Computed values

methylated amorphous SiO2 (a model of SiOCH), with 2.8 Si-CH3 and 1.4 OH per nm², reaction O-H* + AlCl3 → O-AlCl2* + HCl, 1.45 nm² cell
functional: r2SCAN+rVV10
remark: one patch of a glass that a learned potential made; the slab may have a lower form
atoms-in-molecules (AIM) charge of the reacting O atom at the transition state: -1.64 e
atoms-in-molecules (AIM) charge of the reacting H atom at the transition state: 0.45 e
atoms-in-molecules (AIM) charge of the reacting Al atom at the transition state: 2.50 e
atoms-in-molecules (AIM) charge of the reacting Cl atom at the transition state: -0.49 e